First-principles data

[DFT-r2SCAN] Ba5Sr2Ca5 (C2/m), Sc on the Sr site (ScSr), 1 in every 6 substituted: energy of substitution = 1.14 eV
[DFT-HSE06] Cs2InCrI3Cl3 (Fmm2): net spin moment = 0.30 μ_B/atom
[MACE-MPA-0 (machine-learned potential)] Hf6PtP2 (P-62m): bulk modulus = 152 GPa
[DFT-PBEsol] CsAuH3 (I4/mmm), (100) slab, slab thickness = 12.5 Å: ionization energy = 4.87 eV
[PET-MAD-S 1.6 (machine-learned potential)] La4SnSe3 (I4/mmm), (100) slab, slab thickness = 12.3 Å: surface energy per unit area = 0.53 J m⁻²
[mBEEF] Hf4TaSSe9 (P1): DOS within ~0.4 eV of EF = 0.254 states/eV per atom
[DFT-r2SCAN] Hf5Ga (Cmmm), (010) slab, slab thickness = 13.1 Å: DOS within ~0.2 eV of EF = 1.390 states/eV per atom
[LDA (VWN)] CdGeBr4 (C2/m): electron effective mass = 0.43 m0
[SevenNet-l3i5 (machine-learned potential)] MgHg2Se3 (Imm2): shear modulus (VRH average) = 13.50 GPa, E_Hill = 36.54 GPa, Poisson's ratio from the Hill-averaged bulk and shear moduli = 0.354, polycrystalline longitudinal sound velocity = 3.107 km/s, transverse sound velocity vt of the polycrystalline aggregate = 1.478 km/s, Debye temperature ΘD from the average sound velocity = 159.9 K
[r²SCAN+rVV10] PdAgTl2Cl6 (Fm-3m), Sn on the Tl site (SnTl), 1 in every 8 substituted (remark: doubtful): energy of substitution = 1.02 eV
[DFT-PBEsol] Mg3Y2 (P4/mmm), (110) slab, slab thickness = 5.3 Å: work function = 3.54 eV
[DFT-r2SCAN] D019 WCo3 (P63/mmc), Ti substituting for W, 1 in 6: energy of substitution = -1.19 eV
[DFT-r2SCAN] In8Se, (100)-oriented slab, ~11 Å thick, outermost In replaced by Al: theoretical bandgap energy = 0.00 eV
[DFT-PBEsol] AcHO2 (P21): theoretical bandgap energy = 3.64 eV
[DFT-r2SCAN] RuCoNi (Pmm2), (010) surface, 8.9 Å film (remark: doubtful: it includes the strain energy of another functional's geometry): surface energy per unit area = 2.74 J m⁻²
[DFT-r2SCAN] SiSn (Fmmm), (001) surface, 16.4 Å film, hydrogen-capped: ionization energy = 4.08 eV